Computed values

Within PBEsol, LuGaO$_3$ (space group Cm) is found to have a bulk modulus K of 41 GPa. LaRu$_2$FeO$_6$ (space group R3) was studied in PET-OMat-S (machine-learned potential), where its bulk modulus K equals 169 GPa. TiNb$_2$TaC$_4$ (space group P2/m) was studied in PET-MAD-S 1.6 (machine-learned potential), where its bulk modulus K equals 236 GPa. In experiments on BaF2 (fluorite, Fm-3m), the bulk modulus is 58.38 GPa (single crystal, 298 K, adiabatic, from single-crystal constants, ultrasonic pulse). Within PET-OMAD-S (machine-learned potential), barium fluoride (space group P-62m) is found to have a bulk modulus K of 65 GPa. Within PET-MAD-S 1.6+D3(BJ) (machine-learned potential), ZrSSe (space group P2/m) is found to have a bulk modulus K of 35 GPa. Within LDA, zinc-blende SnGe is found to have a bulk modulus K of 56 GPa. Within r²SCAN, ReGe$_2$ (space group C2/m) is found to have a bulk modulus K of 172 GPa. Within GFN1-xTB (tight binding), Ge$_3$C (space group P3m1) is found to have a bulk modulus K of 95 GPa. CoCu2Ag (space group P2/m) was studied in EAM (force field), where its bulk modulus K equals 126 GPa. Within PBEsol, zinc silicon nitride (space group R3m) is found to have a bulk modulus K of 185 GPa. Ba2NbSnO6 (space group Pmm2) was studied in MACE-MPA-0 (machine-learned potential) (remark: doubtful), where its bulk modulus K equals 108 GPa. HfMoCN (space group R3m) was studied in PET-OMat-S (machine-learned potential), where its bulk modulus K equals 271 GPa. Al$_4$HfZrC$_5$ (space group R3m) was studied in SevenNet-l3i5 (machine-learned potential), where its bulk modulus K equals 176 GPa. zinc germanium nitride (space group R3m) was studied in RPBE, where its bulk modulus K equals 127 GPa. When unstrained ZnSe (zincblende, F-43m) is measured, the bulk modulus is 62 GPa (ultrasonic). zinc(II) selenide (space group P6$_3$mc) (on the lattice of ZnS) was studied in PBE, where its bulk modulus K equals 109 GPa. Y$_3$Sc$_2$InN$_6$ (space group P2/m) was studied in PET-OMat-S+D3(BJ) (machine-learned potential), where its bulk modulus K equals 172 GPa.